Calculated properties

CClLaN₂ [P2₁/m, no. 11], ε_biax = -3.6% in the (001) plane; PBEsol; maximum first-shell bond length around chlorine 3.525 Å; perpendicular strain ε_⊥ along the (001) normal 3.471 %